compound, symmetry, case, method, remark, result, experiment
HfPd, No. 63, -, r2SCAN, -, calculated band gap 0.00 eV, -
AgZn2InS4, No. 121, -, LDA, -, bulk modulus 79 GPa, -
AgMg4Ti5O16, No. 1, -, r2SCAN, -, net magnetic moment 0.00 μB/atom, -
Y2I3, C2/m, -, HSE06, -, calculated band gap 0.88 eV, -
La24Ti7SbO48, No. 8, -, HSE06, the magnetic order is undecided, net magnetic moment 0.04 μB/atom, -
(11-21)-oriented TaRhGa surface, No. 189, -, r2SCAN, -, surface energy 2.04 J/m2, -
Sr6Cd5, No. 71, -, r2SCAN, -, volume 35.8 Å³/atom, -
Ca3La2Ag3SbF18, No. 143, -, r2SCAN, -, shear modulus 30 GPa; Young's modulus 78 GPa, -
Ag2Cd3Cl8, No. 12, -, r2SCAN+rVV10, -, net magnetic moment 0.00 μB/atom, -
V12Al3C8, No. 193, C_{i}, r2SCAN, -, binding energy of one added C atom -0.40 eV; volume that one added C atom takes up 1.1 Å³; change of the cell's net moment with one C atom added 0.00 μB, -
hexagonal GeSb4Te7, P-3m1, -, r2SCAN+rVV10, -, shear modulus 23 GPa; Young's modulus 56 GPa, -
SrCu2GeSe4, Ama2, -, r2SCAN, -, density 5.24 g/cm³; energy above competing phases 12 meV/atom; cohesive energy 3.76 eV/atom, "density = 5.279 g/cm³ (orthorhombic, single crystal, from X-ray cell)"
wolframite-type zinc tungstate, -, -, G0W0@r2SCAN (with r2SCAN's spin-orbit coupling added), -, calculated least direct gap by G0W0 with spin-orbit coupling 4.56 eV; calculated excess of the least direct gap over the band gap by G0W0 with spin-orbit coupling 0.00 eV, -
(3 1 -3)-oriented In5Sn2Bi5 surface, No. 12, -, r2SCAN+rVV10, -, surface energy 0.36 J/m2, -
Ag2Al2Se3S, No. 5, -, HSE06+D3, -, calculated least direct gap 2.63 eV; calculated band gap with spin-orbit coupling 2.60 eV; density 4.91 g/cm³; energy above competing phases 4 meV/atom, -
Ag16In15AlSe16S16, C2, (20-3) surface, r2SCAN, -, surface energy 0.40 J/m2, -